Computed values

beta-silicon nitride (No. 176), Bi-on-Si substitution (Bi(Si)), overall spin moment 1 μB when the defect charge is 0, 0 μB when it is -1, metastable arrangement when it is -1 by HSE06 + one-dimensional multiphonon theory (remark: one charge is never the lowest (negative U); other routes probably dominate; depends on where the coupling is taken; such values missed their lab check badly, and real capture can be far faster) → direct multiphonon capture cross-section at 300 K (hole capture at charge -1) 2.5e-24 cm², direct multiphonon capture cross-section at 150 K (hole capture at charge -1) 1.1e-24 cm², direct multiphonon capture cross-section at 450 K (hole capture at charge -1) 7.6e-24 cm², direct multiphonon capture coefficient at 300 K (hole capture at charge -1) 2.9e-17 cm³/s, activation energy of the capture cross-section near 300 K (hole capture at charge -1) 0.05 eV
4H-SiC (P63mc), Re on Si's site, on the hexagonal site of Si, net spin 1 μB at charge 0 and 0 μB at charge -1 by DD-r²SCAN + one-dimensional multiphonon theory with HSE06 coupling (remark: such values missed their lab check badly, and real capture can be far faster) → direct multiphonon capture cross-section at 300 K (electron capture at charge 0) 8e-18 cm²
diamond cubic silicon, Te–vacancy pair (Va(Si)–Te(Si)), N↑ − N↓ equivalent to 1 μB at q = -1 and 0 μB at q = -2 by HSE06 + one-dimensional multiphonon theory (remark: it has rearranged away from the named sites; one vibration describes it poorly; depends on where the coupling is taken; such values missed their lab check badly, and real capture can be far faster) → direct multiphonon capture cross-section at 300 K (electron capture at charge -1) 1.1e-19 cm², direct multiphonon capture cross-section at 150 K (electron capture at charge -1) 5e-21 cm², direct multiphonon capture cross-section at 450 K (electron capture at charge -1) 3.1e-19 cm², direct multiphonon capture coefficient at 300 K (electron capture at charge -1) 2.3e-12 cm³/s, activation energy of the capture cross-section near 300 K (electron capture at charge -1) 0.08 eV
α-alumina, P-on-Al substitution (P(Al)), N↑ − N↓ equivalent to 1 μB at q = +1 and 0 μB at q = 0 by DD-r²SCAN + one-dimensional multiphonon theory with HSE06 coupling (remark: one charge is never the lowest (negative U); from an extrapolated curve; other routes probably dominate; such values missed their lab check badly, and real capture can be far faster) → direct multiphonon capture cross-section at 300 K (electron capture at charge +1) 8.7e-20 cm²
zinc-blende SiGe (No. 216), W-on-Si substitution (W(Si)), chemically ordered alloy, total spin moment of 2 μ_B in the 0 charge state and 1 μ_B in the -1 charge state by DD-r²SCAN + one-dimensional multiphonon theory with HSE06 coupling (remark: the same atoms are lower as another defect; the spin is unsure; such values missed their lab check badly, and real capture can be far faster) → direct multiphonon capture cross-section at 300 K (electron capture at charge 0) 1.1e-15 cm²
monoclinic hafnium oxide (No. 14), interstitial N atom (N(i)), N↑ − N↓ equivalent to 0 μB at q = -1 and 1 μB at q = -2 by HSE06 + one-dimensional multiphonon theory (remark: one charge is never the lowest (negative U); the carrier changes its orbital on the way; one vibration describes it poorly; from an extrapolated curve; such values missed their lab check badly, and real capture can be far faster) → direct multiphonon capture cross-section at 300 K (electron capture at charge -1) 1.3e-24 cm², direct multiphonon capture cross-section at 450 K (electron capture at charge -1) 3.2e-22 cm², direct multiphonon capture coefficient at 300 K (electron capture at charge -1) 1.2e-17 cm³/s
wurtzite AlN (P63mc), Zr on Al's site, net spin 0 μB at charge +1 and 1 μB at charge 0 by r²SCAN + one-dimensional multiphonon theory with HSE06 coupling (remark: from an extrapolated curve; other routes probably dominate; such values missed their lab check badly, and real capture can be far faster) → direct multiphonon capture cross-section at 300 K (electron capture at charge +1) 8.3e-16 cm²
wurtzite zinc oxide (No. 186), Rh-on-Zn substitution (Rh(Zn)), N↑ − N↓ equivalent to 1 μB at q = +2 and 2 μB at q = +1 by HISS + one-dimensional multiphonon theory with HSE06 coupling (remark: such values missed their lab check badly, and real capture can be far faster) → direct multiphonon capture cross-section at 300 K (hole capture at charge +1) 1.6e-17 cm²
InGaZnO4 (P2/m), W on In's site next to interstitial H, with its cations ordered, on the In site with 6 O neighbours at a mean 2.19 Å, net spin 1 μB at charge +3 and 2 μB at charge +2 by HSE06 + one-dimensional multiphonon theory (remark: the pair isn't bound at some charges; from an extrapolated curve; other routes probably dominate; such values missed their lab check badly, and real capture can be far faster) → direct multiphonon capture cross-section at 300 K (electron capture at charge +3) 2.4e-16 cm², direct multiphonon capture cross-section at 150 K (electron capture at charge +3) 4.5e-16 cm², direct multiphonon capture cross-section at 450 K (electron capture at charge +3) 1.7e-16 cm², direct multiphonon capture coefficient at 300 K (electron capture at charge +3) 5.7e-09 cm³/s, activation energy of the capture cross-section near 300 K (electron capture at charge +3) -0.02 eV
wurtzite gallium nitride, Si-on-N substitution (Si(N)), N↑ − N↓ equivalent to 0 μB at q = +5 and 1 μB at q = +4 by DD-r²SCAN + one-dimensional multiphonon theory with HSE06 coupling (remark: it has rearranged away from the named sites; one charge is never the lowest (negative U); the same atoms are lower as another defect; an unsure charge correction; the carrier changes its orbital on the way; from an extrapolated curve; other routes probably dominate; such values missed their lab check badly, and real capture can be far faster) → direct multiphonon capture cross-section at 300 K (electron capture at charge +5) 1.3e-23 cm²
zinc-blende InP (F-43m), vacancy of P, net spin 1 μB at charge +2 and 0 μB at charge +1 by HSE06 + one-dimensional multiphonon theory (remark: one charge is never the lowest (negative U); one vibration describes it poorly; such values missed their lab check badly, and real capture can be far faster) → direct multiphonon capture cross-section at 300 K (hole capture at charge +1) 1e-18 cm², direct multiphonon capture cross-section at 150 K (hole capture at charge +1) 4.7e-21 cm², direct multiphonon capture cross-section at 450 K (hole capture at charge +1) 6.1e-18 cm², direct multiphonon capture coefficient at 300 K (hole capture at charge +1) 1.5e-11 cm³/s, activation energy of the capture cross-section near 300 K (hole capture at charge +1) 0.14 eV
hexagonal lanthanum oxide (No. 164), vacant O site (Va(O)), O site, CN = 6 (La), d_avg = 2.73 Å, M = 1 μB (q = +1), 0 μB (q = 0) by HSE06 + one-dimensional multiphonon theory (remark: other routes probably dominate; such values missed their lab check badly, and real capture can be far faster) → direct multiphonon capture cross-section at 300 K (electron capture at charge +1) 1.9e-15 cm², direct multiphonon capture cross-section at 150 K (electron capture at charge +1) 2.1e-15 cm², direct multiphonon capture cross-section at 450 K (electron capture at charge +1) 2.1e-15 cm², direct multiphonon capture coefficient at 300 K (electron capture at charge +1) 2.2e-08 cm³/s, activation energy of the capture cross-section near 300 K (electron capture at charge +1) 0.00 eV
α-quartz silica (No. 154), S-on-O substitution (S(O)), N↑ − N↓ equivalent to 1 μB at q = +1 and 0 μB at q = 0 by HSE06 + one-dimensional multiphonon theory (remark: such values missed their lab check badly, and real capture can be far faster) → direct multiphonon capture cross-section at 300 K (hole capture at charge 0) 8.4e-17 cm², direct multiphonon capture cross-section at 150 K (hole capture at charge 0) 1e-16 cm², direct multiphonon capture cross-section at 450 K (hole capture at charge 0) 8.4e-17 cm², direct multiphonon capture coefficient at 300 K (hole capture at charge 0) 4.8e-10 cm³/s, activation energy of the capture cross-section near 300 K (hole capture at charge 0) 0.00 eV
hafnon (hafnium silicate), vacant Hf site (Va(Hf)), N↑ − N↓ equivalent to 1 μB at q = -1 and 0 μB at q = -2 by HISS + one-dimensional multiphonon theory with HSE06 coupling (remark: one charge is never the lowest (negative U); from an extrapolated curve; near or past the s-wave limit, so it only shows fast capture; such values missed their lab check badly, and real capture can be far faster) → direct multiphonon capture cross-section at 300 K (hole capture at charge -2) 1.5e-13 cm²
zinc-blende ZnS, Sn-on-Zn substitution (Sn(Zn)), N↑ − N↓ equivalent to 1 μB at q = +1 and 0 μB at q = 0 by HSE06 + one-dimensional multiphonon theory (remark: such values missed their lab check badly, and real capture can be far faster) → direct multiphonon capture cross-section at 300 K (hole capture at charge 0) 1.7e-24 cm², direct multiphonon capture cross-section at 450 K (hole capture at charge 0) 3.5e-22 cm², direct multiphonon capture coefficient at 300 K (hole capture at charge 0) 1.9e-17 cm³/s
bixbyite In2O3 (Ia-3), vacancy of In, on the In site with 6 O neighbours at a mean 2.19 Å, net spin 1 μB at charge 0 and 0 μB at charge -1 by HISS + one-dimensional multiphonon theory with HSE06 coupling (remark: one charge is never the lowest (negative U); the host also self-traps holes; other routes probably dominate; such values missed their lab check badly, and real capture can be far faster) → direct multiphonon capture cross-section at 300 K (hole capture at charge -1) 1.8e-16 cm²
sinoite (disilicon dinitride oxide), Al-on-Si substitution (Al(Si)), N↑ − N↓ equivalent to 1 μB at q = 0 and 0 μB at q = -1 by DD-r²SCAN + one-dimensional multiphonon theory with HSE06 coupling (remark: the carrier changes its orbital on the way; from an extrapolated curve; near or past the s-wave limit, so it only shows fast capture; such values missed their lab check badly, and real capture can be far faster) → direct multiphonon capture cross-section at 300 K (hole capture at charge -1) 8.6e-13 cm²
monoclinic gallium oxide, oxygen divacancy (Va(O)–Va(O)), 3-fold Ga-coordinated O site (mean distance 1.91 Å) and 4-fold Ga-coordinated O site (mean distance 2.01 Å), total magnetic moment 1 μB for q = +3 and 0 μB for q = +2, metastable configuration for q = +2 by r²SCAN + one-dimensional multiphonon theory with HSE06 coupling (remark: one charge is never the lowest (negative U); the pair isn't bound at some charges; the host also self-traps holes; the repulsion is overstated; such values missed their lab check badly, and real capture can be far faster) → direct multiphonon capture cross-section at 300 K (hole capture at charge +2) 2.1e-24 cm²
diamond-cubic germanium, C–vacancy pair (Va(Ge)–C(Ge)), N↑ − N↓ equivalent to 2 μB at q = -2 and 1 μB at q = -3 by DD-r²SCAN + one-dimensional multiphonon theory with HSE06 coupling (remark: the spin is unsure; less sure for a partly filled level; depends on the cell's size; from an extrapolated curve; such values missed their lab check badly, and real capture can be far faster) → direct multiphonon capture cross-section at 300 K (electron capture at charge -2) 6.1e-17 cm²